{"formula": "zinc-blende InP", "sg": "F-43m", "case": "interstitial Pt, neutral", "xc": "DFT-r2SCAN", "separation between the platinum atom and each of its 2 nearest phosphorus atoms [Å]": 2.38, "d_NN(Pt–In) [Å]": 2.57, "d(Pt–P) for the 3rd nearest P atom [Å]": 2.71, "2nd to 3rd shortest Pt–In interatomic distance [Å]": 2.76}